DFT results

C (Fd-3m), Ir on C's site, in its lowest form at each charge
functional: HSE06
isotropic elastic dipole in charge state +1 with the Fermi level at the VBM (positive for lattice expansion): 38.5 eV

gas-phase reaction AuMe3(CO) → AuMe3 + CO
functional: a collision-limit estimate on ωB97M-V//PBE0-D3(BJ)
remark: not checked against measurements
log10 of an upper bound on the high-pressure rate constant in s⁻¹ at 200 °C: 8.0
log10 of an upper bound on the high-pressure rate constant in s⁻¹ at 300 °C: 9.7
log10 of an upper bound on the high-pressure rate constant in s⁻¹ at 400 °C: 11.0

Cu–Sn pair (neutral atoms, isolated), lowest electronic state found, classical scattering, repulsive part of the potential, vs. center-of-mass energy
functional: scalar-relativistic ωB97M-V
remark: not checked against measurements
MTCS at 100 eV: 4.36 Å²
MTCS at 300 eV: 2.81 Å²
MTCS at 1000 eV: 1.52 Å²
MTCS at 3000 eV: 0.811 Å²

h-boron nitride (P6_3/mmc, hexagonal), boron–nitrogen divacancy (VB–VN), at the measured lattice, charge -1, spin 1/2, about C2v symmetry, nucleus: N with 3 B at 1.43 to 1.47 Å, 2.49 Å from the atom with the most spin, mean of 2 alike
functional: r²SCAN on HSE06 geometries
¹⁴N nuclear quadrupole coupling constant: -0.08 MHz
∫(ρ↑ − ρ↓) dV over the atom's Voronoi cell: 0.019 electrons

bare tungsten(110), tetrakis(dimethylamido)hafnium adsorbed on a full inhibitor layer of methoxytrimethylsilane (bound by SiMe3(OMe) → SiC4H11O* + ½ H2; 2.7 per nm²), at a gas pressure of 10 Pa, in a 1.48 nm² simulation cell
functional: transition-state theory on optB88-vdW//r²SCAN+rVV10
remark: not checked against measurements; with estimated vibrations
log10 of the fractional coverage of physisorbed or chemisorbed intact molecules in equilibrium with the gas at 250 °C, not counting reactions: -8.4

gas-phase ion-pair formation e⁻ + TeH(tBu) → TeH⁻ + tBu⁺ + e⁻
functional: PBE0-D3(BJ)//ωB97X-D3(BJ)
remark: not checked against measurements
thermochemical reaction threshold ΔE(0 K): 6.66 eV

aqueous cleavage of the Ge-O bond of Ge(GeH3)3-OH (a cluster model of germanium) by HF with H3O⁺, 1 M pre-complexed etchant, +3 explicit H2O, associative route
functional: ωB97M-V/SMD//B3LYP-D4
remark: this method missed its lab check
largest free energy barrier at 25 °C measured from the reactants or any preceding minimum: 10.1 kJ/mol
log₁₀(k_TST/s⁻¹) per bond (25 °C, [preassociated etchant] = 1 M): 11.0

cyclo-CCCH2CH2CHCHCH2CH adsorbed on Ru(0001)
functional: optB88-vdW//rev-vdW-DF2
remark: the same calculation in rev-vdW-DF2 missed its lab check
formation energy w.r.t. CH4(g) + H2(g): 6.62 eV

titanium disilicide (Fddd, orthorhombic), single Ti self-diffusion hop by the vacancy mechanism, d = 3.19 Å, Δr = (0.25, 0.25, -0.25) in fractional coordinates, a < b < c setting
functional: r²SCAN
remark: not checked against measurements
migration barrier: 3.84 eV

carborundum (F-43m, cubic), pure shear stress on the (111) plane in the [11-2] direction
functional: PBEsol
Cauchy shear stress at 21% shear strain: 20.6 GPa
Cauchy shear stress at 24.5% shear strain: 22.4 GPa
Cauchy shear stress at 28% shear strain: 23.7 GPa
Cauchy shear stress at 31.5% shear strain: 24.8 GPa
Cauchy shear stress at 35% shear strain: 25.7 GPa
Cauchy shear stress at 38.5% shear strain: 26.3 GPa

a-InGaZnO (In:Ga:Zn = 1:3:2), Ga atom (bonded to 4 O; 3.69 Å from the defect) at an O vacancy (charge 0; the missing O was bonded to 2 In and 1 Ga; nearest metals In at 1.6 Å, Ga at 1.9 Å, In at 2.0 Å, Ga at 3.2 Å and Ga at 3.2 Å)
functional: HSE06 on r²SCAN geometries
remark: such values missed their lab check; a learned potential made the glass
⁷¹Ga quadrupolar coupling constant C_Q: -17.0 MHz

titanium(III) nitride (Fm-3m, cubic), W diffusion by exchange with a vacancy, substituting for Ti, as a complex with a vacant Ti site
functional: HSE06 on r²SCAN geometries
remark: not checked against measurements; a hybrid on so coarse a k-mesh is unreliable in a metal; activation energies built on it missed their lab check
barrier to long-range 3D migration: 4.39 eV
E_saddle,max (solute hops) − E_min (solute–vacancy pair): 4.39 eV